Computed values

* AuGaS2 [#166]: r2SCAN meta-GGA electron effective mass 0.27 electron masses
* LiAgGa2Se4 [#121]: DFT (PBEsol) electron effective mass 0.13 electron masses
* MgYInSiO6 [#146]: MGGAC electron effective mass 0.41 electron masses
* PbCdSe2 [P4/nmm]: GAM electron effective mass 0.29 electron masses
* Na2Au2Ba2TeSe3 [P1]: r2SCAN meta-GGA electron effective mass 0.48 electron masses
* LaAlCN2O2 [#156]: r2SCAN+rVV10 electron effective mass 1.32 electron masses
* Ag2PbGeCl6 [#146]: r2SCAN+rVV10 electron effective mass 0.91 electron masses
* Hf3SnS8 [P2]: MS-B86bl electron effective mass 0.65 electron masses